Task: estimate the HSE12 result for C15 Co2Ti (remark: without LO-TO splitting).
Answer: highest zone-center phonon 375 cm-1

Q: What does MACE-MPA-0 (machine-learned potential) give for monoclinic La2LiNbO6 (space group P21/c, #14)?
A: The formation energy is -3.18 eV/atom.

Q: What does rev-vdW-DF2 give for rhombohedral Al4S2SeTe (space group R3m, #160)?
A: The lowest optical phonon at the zone centre (negative if imaginary) is 20.68 cm⁻¹.

Q: What does HSE06 give for cubic AgAlScZn (space group F-43m, #216)?
A: The mean Fermi velocity is 9.227 10⁵ m/s, the shear modulus (Hill average) is 37.52 GPa, the Young's modulus (Hill average) is 99.12 GPa, the elastic constant C11 is 116.6 GPa, the elastic constant C12 is 80.11 GPa and the elastic constant C44 is 60.52 GPa.

Q: What does r2SCAN+rVV10 give for orthorhombic CoLaY (space group Immm, #71) (+1.6% uniaxial strain along [100], other dimensions held)?
A: The density of states within about 0.2 eV of the Fermi level is 0.859 states/eV per atom, the energy relative to the unstrained cell is 1.952 meV/atom and the uniaxial stress, positive in tension is 1.435 GPa.

Task: estimate the PBEsol result for tetragonal CoGaPdTi (space group I-4m2, #119) (at 4 GPa) (remark: without LO-TO splitting).
Answer: highest zone-center phonon 291 cm-1

Task: estimate the DD-r2SCANH result for tetragonal F3KLi2 (space group I4/mmm, #139) (on the lattice of RbLi2F3).
Answer: calculated smallest direct gap 13.21 eV

Task: estimate the r2SCAN result for ScGaO3 (space group P63/mmc).
Answer: lowest optical phonon at the zone centre (negative if imaginary) 114.7 cm⁻¹

Task: estimate the r2SCAN result for hexagonal LiO2Sc (space group P63/mmc, #194).
Answer: volume 12.5 Å³/atom

Q: What does Stillinger-Weber (force field) give for tetragonal SSeZn2 (space group P-4m2, #115) (+2.4% biaxial strain in the (001) plane)?
A: The volume is 21.8 Å³/atom.

Q: What does HISS give for tetragonal InMg3N3 (space group P4/mmm, #123)?
A: The volume is 12.5 Å³/atom.

Q: What does HSE06 give for cubic Cr4HfNb (space group F-43m, #216) (+3% biaxial strain in the (110) plane, other dimensions held)?
A: The calculated band gap is 0.00 eV.